Computed values

bilayer of CaHI by r2SCAN+rVV10 (remark: this method failed a lab check: normal stiffness) → interlayer normal stiffness 31.0 GPa/nm
bilayer of TiBr₂ by r2SCAN+rVV10 (remark: this method failed a lab check: normal stiffness) → interlayer normal stiffness 42.5 GPa/nm
bilayer of As₂PO₅(OH) by r2SCAN+rVV10 (remark: this method failed a lab check: normal stiffness) → interlayer normal stiffness 44.9 GPa/nm
bilayer of Mg₂Ga₂Se₅ by r2SCAN+rVV10 → interlayer normal stiffness 38.4 GPa/nm, interlayer shear force constant per unit area 10.4 GPa/nm, vertical separation Δz from the lower layer's top atom to the upper layer's bottom atom 3.272 Å
bilayer ZrTeSe by r2SCAN+rVV10 → interlayer normal stiffness 56.0 GPa/nm, interlayer shear force constant per unit area 17.8 GPa/nm, vertical separation Δz from the lower layer's top atom to the upper layer's bottom atom 3.184 Å
bilayer of Nb₃Br₈ by r2SCAN+rVV10 (remark: this method failed a lab check: normal stiffness) → interlayer normal stiffness 48.5 GPa/nm
bilayer TaFe2Te3 by r2SCAN+rVV10 → interlayer normal stiffness 54.1 GPa/nm, interlayer shear force constant per unit area 15.3 GPa/nm, vertical separation Δz from the lower layer's top atom to the upper layer's bottom atom 3.188 Å
bilayer Mg2Ga2S5 by r2SCAN+rVV10 → interlayer normal stiffness 43.5 GPa/nm, interlayer shear force constant per unit area 12.7 GPa/nm, vertical separation Δz from the lower layer's top atom to the upper layer's bottom atom 3.178 Å
bilayer of Sb₂Se₂S by r2SCAN+rVV10 → interlayer normal stiffness 41.0 GPa/nm, interlayer shear force constant per unit area 15.7 GPa/nm, vertical separation Δz from the lower layer's top atom to the upper layer's bottom atom 2.816 Å
bilayer of Cu₃Se₂O₆Cl₂ by r2SCAN+rVV10 (remark: this method failed a lab check: normal stiffness) → interlayer normal stiffness 50.8 GPa/nm
bilayer of CoCl₂ by r2SCAN+rVV10 (remark: this method failed a lab check: normal stiffness) → interlayer normal stiffness 49.7 GPa/nm
bilayer of CoTe₂ by r2SCAN+rVV10 → interlayer normal stiffness 108.4 GPa/nm, interlayer shear force constant per unit area 25.0 GPa/nm, vertical separation Δz from the lower layer's top atom to the upper layer's bottom atom 2.913 Å
bilayer Nb3SiTe6 by r2SCAN+rVV10 → interlayer normal stiffness 62.5 GPa/nm, interlayer shear force constant per unit area 17.7 GPa/nm, vertical separation Δz from the lower layer's top atom to the upper layer's bottom atom 3.277 Å
BL Al₂Si₂O₅(OH)₄ (SG #1) by r2SCAN+rVV10 (remark: this method failed a lab check: normal stiffness) → interlayer normal stiffness 96.5 GPa/nm
bilayer of ScOI by r2SCAN+rVV10 (remark: this method failed a lab check: normal stiffness) → interlayer normal stiffness 37.8 GPa/nm
bilayer of InTeI by r2SCAN+rVV10 (remark: this method failed a lab check: normal stiffness) → interlayer normal stiffness 27.7 GPa/nm